DFT results

## Ga2 S2 Te1 in No. 109
GLLB-SC results
calculated difference between the direct and fundamental band gaps (GLLB-SC): 0.07 eV

## K1 Na1 O3 Te1 in No. 147
GLLB-SC results
calculated difference between the direct and fundamental band gaps (GLLB-SC): 0.24 eV

## KTaO3 in Pm-3m
GLLB-SC results
calculated difference between the direct and fundamental band gaps (GLLB-SC): 0.54 eV

## Ba1 F8 In2 in No. 12
GLLB-SC results
calculated difference between the direct and fundamental band gaps (GLLB-SC): 0.00 eV

## P2 Se6 Sr2 in No. 14
GLLB-SC results
calculated difference between the direct and fundamental band gaps (GLLB-SC): 0.00 eV

## Bi2 O5 Zn1 in No. 61
GLLB-SC results
calculated difference between the direct and fundamental band gaps (GLLB-SC): 0.00 eV

## As2 K3 Te4 in No. 14
GLLB-SC results
calculated difference between the direct and fundamental band gaps (GLLB-SC): 0.09 eV

## ZnInAsTe in R3m
GLLB-SC results
calculated difference between the direct and fundamental band gaps (GLLB-SC): 0.00 eV

## Mg2ZnS3 in Cc
GLLB-SC results
calculated difference between the direct and fundamental band gaps (GLLB-SC): 0.00 eV

## calcite-type InBO3 in No. 167
GLLB-SC results
calculated difference between the direct and fundamental band gaps (GLLB-SC): 0.47 eV

## As1 S2 Sb2 in No. 12
GLLB-SC results
calculated difference between the direct and fundamental band gaps (GLLB-SC): 0.19 eV

## Cd4 S3 Se1 in No. 31
GLLB-SC results
calculated difference between the direct and fundamental band gaps (GLLB-SC): 0.00 eV

## BaNb2V2O11 in R-3m
GLLB-SC results
calculated difference between the direct and fundamental band gaps (GLLB-SC): 0.00 eV